Relaxed structures from a DFT study of Al(C2H5)3 adsorbed on Al-terminated Al3Ta(110) precovered with 7.2 CH3 per nm²

They can include metastable forms and reference structures, such as a clean host or a free molecule. Learned potentials proposed many of the starting structures, and made any amorphous part.

A slab (Al67C16H45Ta18), relaxed in rev-vdW-DF2 with the first 48 atoms held:
146
Lattice="10.8783 0 0 -2.7196 12.8247 0 0 0 27.5" pbc="T T F"
Al 1.36 2.138 6
Al 4.079 2.138 6
Al 6.799 2.138 6
Al 9.518 2.138 6
Al -1.36 6.412 6
Al 1.36 6.412 6
Al 4.079 6.412 6
Al 6.799 6.412 6
Al -1.36 10.687 6
Al 1.36 10.687 6
Al 4.079 10.687 6
Al 6.799 10.687 6
Al 0 0 7.36
Ta 2.72 0 7.36
Al 5.439 0 7.36
Ta 8.159 0 7.36
Ta 0 4.275 7.36
Al 2.72 4.275 7.36
Ta 5.439 4.275 7.36
Al 8.159 4.275 7.36
Al 0 8.55 7.36
Ta 2.72 8.55 7.36
Al 5.439 8.55 7.36
Ta 8.159 8.55 7.36
Al 1.36 2.138 8.72
Al 4.079 2.138 8.72
Al 6.799 2.138 8.72
Al 9.518 2.138 8.72
Al -1.36 6.412 8.72
Al 1.36 6.412 8.72
Al 4.079 6.412 8.72
Al 6.799 6.412 8.72
Al -1.36 10.687 8.72
Al 1.36 10.687 8.72
Al 4.079 10.687 8.72
Al 6.799 10.687 8.72
Ta 0 0 10.079
Al 2.72 0 10.079
Ta 5.439 0 10.079
Al 8.159 0 10.079
Al 0 4.275 10.079
Ta 2.72 4.275 10.079
Al 5.439 4.275 10.079
Ta 8.159 4.275 10.079
Ta 0 8.55 10.079
Al 2.72 8.55 10.079
Ta 5.439 8.55 10.079
Al 8.159 8.55 10.079
Al 1.351 10.676 11.335
Al 1.381 2.135 11.385
Al 4.076 2.156 11.403
Al 1.342 6.42 11.447
Al 4.099 6.438 11.449
Al 6.806 6.444 11.399
Al 6.804 2.137 11.474
Al 9.545 2.113 11.466
Al 9.502 6.38 11.49
Al -1.366 10.653 11.465
Al 4.06 10.705 11.473
Al 6.794 10.685 11.468
Ta 8.157 0.011 12.714
Ta 0.061 4.223 12.694
Ta 5.456 4.298 12.7
Ta 2.691 8.553 12.71
Ta 0.021 12.79 12.72
Ta 8.126 8.529 12.841
Al 2.754 4.398 12.942
Al 5.378 8.665 12.947
Al 8.198 4.115 12.967
Al -0.032 8.451 12.995
Al -2.69 12.818 12.965
Al 5.457 0.041 13.064
Al 1.375 10.662 13.894
Al 1.468 2.194 14.043
Al 6.82 6.301 13.994
Al 4.071 2.21 14.061
Al 1.399 6.435 14.244
Al 9.594 2.045 14.306
Al 6.787 2.11 14.319
Al -1.25 6.069 14.29
Al 4.124 6.371 14.274
Al -1.31 10.648 14.257
Al 4.025 10.718 14.307
Al 6.759 10.902 14.262
H 7.908 8.65 15.069
C 7.183 7.81 15.302
H 6.253 8.293 15.625
C 2.808 2.457 15.795
H 2.855 3.498 16.15
H 1.899 1.993 16.234
C 9.22 5.627 16.208
C 1.208 6.974 16.183
H 7.658 7.322 16.163
C -0.769 10.355 16.176
C 10.027 1.813 16.263
H 3.59 1.859 16.313
C 6.671 2.376 16.312
C 4.384 6.306 16.272
H 0.248 9.936 16.271
C 3.746 10.64 16.325
C 6.973 11.117 16.253
H -0.034 1.087 16.412
H 8.246 5.132 16.35
H 0.284 7.542 16.361
H 2.053 7.632 16.429
H -0.877 4.896 16.471
H 5.339 5.822 16.532
H 2.747 10.216 16.525
H 7.899 11.648 16.51
H 5.741 2.893 16.596
H 6.14 11.755 16.582
H -0.558 2.763 16.737
H 7.507 2.993 16.676
H 3.58 5.716 16.742
H 4.365 7.306 16.732
H -1.45 9.651 16.683
H -0.776 11.306 16.731
H 3.823 11.677 16.697
H 6.71 1.415 16.848
H 9.162 1.41 16.808
H 4.504 10.014 16.819
H 6.948 10.183 16.832
H 1.219 6.116 16.873
H 9.295 6.461 16.921
H 1.288 12.49 17.067
H 4.83 0.804 18.135
C 1.526 12.692 18.132
H 1.097 9.173 18.328
H 8.057 0.134 18.363
H 2.3 0.867 18.51
H 3.404 8.077 18.695
Al 2.644 11.189 18.822
C 2.94 0.067 18.924
H -0.388 11.974 18.95
C 1.755 9.453 19.17
C 7.793 0.041 19.429
C 2.697 8.287 19.513
H 5.064 10.69 19.497
H 7.148 0.902 19.669
H 2.155 7.347 19.713
C 4.378 11.529 19.72
H 8.731 0.169 19.995
H 3.143 0.342 19.972
H 1.058 9.621 20.015
H 3.305 8.508 20.404
H 4.187 11.442 20.808

A slab (Al67C16H45Ta18), relaxed in rev-vdW-DF2 with the first 48 atoms held:
146
Lattice="10.8783 0 0 -2.7196 12.8247 0 0 0 27.5" pbc="T T F"
Al 1.36 2.138 6
Al 4.079 2.138 6
Al 6.799 2.138 6
Al 9.518 2.138 6
Al -1.36 6.412 6
Al 1.36 6.412 6
Al 4.079 6.412 6
Al 6.799 6.412 6
Al -1.36 10.687 6
Al 1.36 10.687 6
Al 4.079 10.687 6
Al 6.799 10.687 6
Al 0 0 7.36
Ta 2.72 0 7.36
Al 5.439 0 7.36
Ta 8.159 0 7.36
Ta 0 4.275 7.36
Al 2.72 4.275 7.36
Ta 5.439 4.275 7.36
Al 8.159 4.275 7.36
Al 0 8.55 7.36
Ta 2.72 8.55 7.36
Al 5.439 8.55 7.36
Ta 8.159 8.55 7.36
Al 1.36 2.138 8.72
Al 4.079 2.138 8.72
Al 6.799 2.138 8.72
Al 9.518 2.138 8.72
Al -1.36 6.412 8.72
Al 1.36 6.412 8.72
Al 4.079 6.412 8.72
Al 6.799 6.412 8.72
Al -1.36 10.687 8.72
Al 1.36 10.687 8.72
Al 4.079 10.687 8.72
Al 6.799 10.687 8.72
Ta 0 0 10.079
Al 2.72 0 10.079
Ta 5.439 0 10.079
Al 8.159 0 10.079
Al 0 4.275 10.079
Ta 2.72 4.275 10.079
Al 5.439 4.275 10.079
Ta 8.159 4.275 10.079
Ta 0 8.55 10.079
Al 2.72 8.55 10.079
Ta 5.439 8.55 10.079
Al 8.159 8.55 10.079
Al 1.375 2.126 11.337
Al 1.346 10.684 11.334
Al 1.351 6.424 11.445
Al 6.809 6.444 11.406
Al 6.81 2.134 11.455
Al 9.546 2.106 11.455
Al 4.078 2.159 11.474
Al 4.1 6.44 11.458
Al 9.501 6.385 11.488
Al -1.364 10.653 11.476
Al 4.055 10.708 11.461
Al 6.795 10.677 11.458
Ta 0.065 4.229 12.696
Ta 5.48 4.299 12.718
Ta 2.685 8.579 12.707
Ta 0.006 12.82 12.738
Ta 5.438 12.817 12.69
Ta 8.131 8.533 12.846
Al 5.377 8.669 12.939
Al -2.712 12.789 12.942
Al 5.447 0.086 13.015
Al 8.212 4.125 12.977
Al 2.767 4.358 12.999
Al -0.031 8.47 12.995
Al 1.409 2.138 13.913
Al 1.359 10.692 13.903
Al 6.825 6.302 14.007
Al 1.411 6.458 14.228
Al 6.842 2.071 14.266
Al 9.603 2.059 14.268
Al 4.09 2.283 14.294
Al -1.242 6.092 14.282
Al 4.126 6.371 14.277
Al -1.313 10.666 14.284
Al 4.021 10.763 14.287
Al 6.755 10.897 14.267
H 7.917 8.654 15.073
C 7.199 7.807 15.308
H 6.269 8.284 15.636
C 1.15 7.046 16.147
C 10.152 1.87 16.2
C 9.214 5.58 16.179
H 7.683 7.322 16.166
C -0.811 10.413 16.218
C 6.844 1.832 16.26
C 3.671 2.6 16.26
H 8.248 5.058 16.29
C 4.335 6.408 16.276
H 0.207 7.588 16.3
H 0.209 10.011 16.343
C 3.616 10.693 16.261
C 6.894 11.076 16.267
H 0.36 1.942 16.384
H 2.712 3.13 16.38
H -0.871 4.857 16.424
H 1.971 7.743 16.372
H 7.679 1.181 16.549
H 2.583 10.383 16.49
H 7.801 11.632 16.543
H 9.819 0.908 16.614
H 5.918 1.343 16.595
H 5.317 6.015 16.584
H 6.031 11.667 16.602
H 4.485 3.216 16.676
H 3.569 5.761 16.731
H 4.217 7.417 16.7
H -1.495 9.719 16.733
H 4.279 9.95 16.737
H -0.838 11.383 16.74
H 3.79 11.668 16.743
H 3.614 1.615 16.751
H 9.685 2.682 16.781
H 6.944 2.785 16.802
H 6.898 10.128 16.824
H 1.187 6.208 16.858
H 9.262 6.387 16.926
H 0.951 3.965 17.619
H 1.437 12.524 17.756
H 6.076 4.415 18.109
H 1.901 0.7 18.455
C 0.953 4.074 18.716
C 1.057 12.455 18.791
H 0.336 4.959 18.948
H 2.885 5.074 18.852
H 0.611 11.452 18.893
H 6.072 2.01 19.031
C 2.788 0.763 19.115
Al 3.556 2.595 19.066
H 0.423 3.194 19.114
C 6.109 4.184 19.187
C 2.382 4.179 19.264
H 1.94 12.488 19.448
C 5.479 2.816 19.496
H 7.168 4.245 19.492
H 5.575 5.003 19.694
H 2.383 0.612 20.135
H 2.342 4.369 20.355
H 5.556 2.622 20.585

A slab (Al67C16H45Ta18), relaxed in rev-vdW-DF2 with the first 48 atoms held:
146
Lattice="10.8783 0 0 -2.7196 12.8247 0 0 0 27.5" pbc="T T F"
Al 1.36 2.138 6
Al 4.079 2.138 6
Al 6.799 2.138 6
Al 9.518 2.138 6
Al -1.36 6.412 6
Al 1.36 6.412 6
Al 4.079 6.412 6
Al 6.799 6.412 6
Al -1.36 10.687 6
Al 1.36 10.687 6
Al 4.079 10.687 6
Al 6.799 10.687 6
Al 0 0 7.36
Ta 2.72 0 7.36
Al 5.439 0 7.36
Ta 8.159 0 7.36
Ta 0 4.275 7.36
Al 2.72 4.275 7.36
Ta 5.439 4.275 7.36
Al 8.159 4.275 7.36
Al 0 8.55 7.36
Ta 2.72 8.55 7.36
Al 5.439 8.55 7.36
Ta 8.159 8.55 7.36
Al 1.36 2.138 8.72
Al 4.079 2.138 8.72
Al 6.799 2.138 8.72
Al 9.518 2.138 8.72
Al -1.36 6.412 8.72
Al 1.36 6.412 8.72
Al 4.079 6.412 8.72
Al 6.799 6.412 8.72
Al -1.36 10.687 8.72
Al 1.36 10.687 8.72
Al 4.079 10.687 8.72
Al 6.799 10.687 8.72
Ta 0 0 10.079
Al 2.72 0 10.079
Ta 5.439 0 10.079
Al 8.159 0 10.079
Al 0 4.275 10.079
Ta 2.72 4.275 10.079
Al 5.439 4.275 10.079
Ta 8.159 4.275 10.079
Ta 0 8.55 10.079
Al 2.72 8.55 10.079
Ta 5.439 8.55 10.079
Al 8.159 8.55 10.079
Al 1.369 2.124 11.337
Al 1.347 10.683 11.332
Al 1.355 6.42 11.45
Al 6.809 6.444 11.403
Al 6.813 2.145 11.455
Al 9.543 2.108 11.459
Al 4.077 2.155 11.471
Al 4.098 6.435 11.461
Al 9.506 6.386 11.483
Al -1.364 10.648 11.471
Al 4.053 10.711 11.466
Al 6.792 10.677 11.461
Ta 8.152 0.006 12.7
Ta 0.064 4.223 12.705
Ta 5.474 4.302 12.712
Ta 2.688 8.575 12.705
Ta 0.003 12.81 12.726
Ta 8.131 8.528 12.847
Al 8.214 4.148 12.945
Al 5.375 8.666 12.943
Al 8.167 12.775 12.925
Al 5.446 0.092 13.041
Al 2.771 4.332 13.031
Al -0.03 8.469 12.993
Al 1.399 2.128 13.909
Al 1.359 10.69 13.897
Al 6.821 6.299 14.006
Al 1.414 6.455 14.226
Al 9.582 2.001 14.28
Al 6.829 2.14 14.255
Al 4.068 2.188 14.292
Al -1.242 6.099 14.284
Al 4.125 6.363 14.279
Al -1.317 10.663 14.274
Al 4.016 10.753 14.286
Al 6.749 10.903 14.272
H 7.904 8.658 15.066
C 7.189 7.809 15.306
H 6.257 8.285 15.633
C 1.182 7.088 16.134
C 10.195 1.736 16.181
C 6.994 2.503 16.226
C 9.247 5.639 16.2
H 7.676 7.331 16.166
C -0.815 10.421 16.207
H 0.297 1.231 16.262
C 3.763 2.223 16.307
C 4.343 6.335 16.281
H 0.253 7.658 16.272
H 2.022 7.767 16.342
H 0.206 10.023 16.335
C 3.614 10.728 16.263
C 6.899 11.091 16.269
H 8.269 5.156 16.351
H 2.712 2.002 16.547
H 7.973 2.904 16.515
H 6.236 3.239 16.527
H -0.855 4.899 16.452
H 2.586 10.409 16.499
H 7.799 11.658 16.541
H 5.306 5.881 16.57
H 6.032 11.681 16.6
H 9.474 1.11 16.728
H 4.411 1.439 16.735
H 10.285 2.703 16.697
H 4.04 3.22 16.686
H 3.544 5.716 16.72
H 4.278 7.334 16.739
H -1.497 9.728 16.726
H -0.845 11.393 16.726
H 3.771 11.722 16.712
H 6.835 1.578 16.805
H 4.288 10.015 16.766
H 6.909 10.146 16.829
H 1.197 6.265 16.862
H 9.34 6.47 16.914
H 1.354 3.922 17.438
H 1.376 12.097 18.002
H 1.85 0.464 18.402
C 1.25 3.987 18.537
H 0.604 3.148 18.841
H 0.695 4.916 18.752
H 3.245 4.784 18.911
C 0.87 12.1 18.983
C 2.672 0.498 19.143
H 6.076 1.366 19.107
Al 3.631 2.235 19.057
H 0.332 11.141 19.065
H 6.07 3.126 19.165
C 2.618 3.931 19.23
C 5.55 2.23 19.55
H 1.667 12.092 19.743
H 2.159 0.448 20.123
H 2.478 4.082 20.319
C 5.686 2.175 21.087
H 6.738 2.159 21.417
H 5.207 1.277 21.508
H 5.215 3.046 21.57

A slab (Al66C10H30Ta18), relaxed in rev-vdW-DF2 with the first 48 atoms held:
124
Lattice="10.8783 0 0 -2.7196 12.8247 0 0 0 27.5" pbc="T T F"
Al 1.36 2.138 6
Al 4.079 2.138 6
Al 6.799 2.138 6
Al 9.518 2.138 6
Al -1.36 6.412 6
Al 1.36 6.412 6
Al 4.079 6.412 6
Al 6.799 6.412 6
Al -1.36 10.687 6
Al 1.36 10.687 6
Al 4.079 10.687 6
Al 6.799 10.687 6
Al 0 0 7.36
Ta 2.72 0 7.36
Al 5.439 0 7.36
Ta 8.159 0 7.36
Ta 0 4.275 7.36
Al 2.72 4.275 7.36
Ta 5.439 4.275 7.36
Al 8.159 4.275 7.36
Al 0 8.55 7.36
Ta 2.72 8.55 7.36
Al 5.439 8.55 7.36
Ta 8.159 8.55 7.36
Al 1.36 2.138 8.72
Al 4.079 2.138 8.72
Al 6.799 2.138 8.72
Al 9.518 2.138 8.72
Al -1.36 6.412 8.72
Al 1.36 6.412 8.72
Al 4.079 6.412 8.72
Al 6.799 6.412 8.72
Al -1.36 10.687 8.72
Al 1.36 10.687 8.72
Al 4.079 10.687 8.72
Al 6.799 10.687 8.72
Ta 0 0 10.079
Al 2.72 0 10.079
Ta 5.439 0 10.079
Al 8.159 0 10.079
Al 0 4.275 10.079
Ta 2.72 4.275 10.079
Al 5.439 4.275 10.079
Ta 8.159 4.275 10.079
Ta 0 8.55 10.079
Al 2.72 8.55 10.079
Ta 5.439 8.55 10.079
Al 8.159 8.55 10.079
Al 1.35 10.678 11.331
Al 1.379 2.134 11.378
Al 4.077 2.156 11.405
Al 1.341 6.42 11.448
Al 4.1 6.438 11.449
Al 6.806 6.444 11.4
Al 6.805 2.137 11.473
Al 9.545 2.112 11.466
Al 9.502 6.38 11.493
Al -1.366 10.654 11.467
Al 4.06 10.705 11.476
Al 6.795 10.684 11.466
Ta 8.159 0.011 12.71
Ta 0.062 4.22 12.698
Ta 5.458 4.297 12.701
Ta 2.689 8.553 12.709
Ta 0.021 12.791 12.716
Ta 8.128 8.532 12.847
Al 2.755 4.398 12.949
Al 5.378 8.665 12.948
Al 5.456 0.049 13.044
Al 8.198 4.109 12.975
Al -0.032 8.454 13.001
Al -2.69 12.815 12.966
Al 1.377 10.665 13.89
Al 1.467 2.186 14.028
Al 6.82 6.301 13.995
Al 4.07 2.218 14.065
Al 1.399 6.445 14.247
Al 9.592 2.042 14.308
Al 6.787 2.101 14.326
Al -1.249 6.064 14.291
Al 4.125 6.372 14.278
Al -1.304 10.652 14.269
Al 4.027 10.741 14.307
Al 6.761 10.897 14.262
H 7.909 8.643 15.078
C 7.187 7.8 15.311
H 6.257 8.282 15.636
C 2.851 2.411 15.82
H 1.882 2.023 16.201
H 2.961 3.434 16.21
C 9.221 5.603 16.206
C 1.19 6.992 16.184
H 7.665 7.311 16.169
C -0.752 10.428 16.2
H 3.563 1.739 16.342
C 9.983 1.79 16.271
C 6.62 2.292 16.327
H 8.254 5.091 16.338
C 4.36 6.308 16.281
H 0.256 9.991 16.304
C 3.689 10.646 16.293
C 6.95 11.105 16.257
H -0.032 1.12 16.424
H 0.263 7.558 16.352
H 2.031 7.656 16.431
H -0.865 4.881 16.462
H 5.323 5.844 16.547
H 2.681 10.269 16.529
H 7.861 11.659 16.516
H 5.703 2.832 16.609
H 6.097 11.71 16.591
H 7.466 2.862 16.74
H 3.564 5.694 16.732
H 4.31 7.304 16.748
H -1.444 9.765 16.744
H -0.734 11.406 16.709
H 6.609 1.305 16.819
H 9.134 1.312 16.781
H 10.198 2.746 16.774
H 4.408 9.959 16.77
H 6.953 10.163 16.824
H 3.803 11.636 16.765
H 1.198 6.136 16.875
H 9.281 6.43 16.927
